Simulation summary

Zr6FeAl2 on AlN(000-1) by r2SCAN with HSE06 band edges (remark: this method failed its lab check) => n-type SBH 1.84 eV, p-type SBH 3.77 eV
rutile-type MgF₂(101)/Nb(110) interface by r2SCAN+rVV10 => interlayer distance at the interface 1.96 angstrom
film of monoclinic V₂O₅(001) on orthorhombic CaSO₄(100) by r2SCAN+rVV10 with HSE06 band edges => valence band lineup (V₂O₅ measured from CaSO₄) -1.45 eV, conduction band lineup (V₂O₅ measured from CaSO₄) -6.84 eV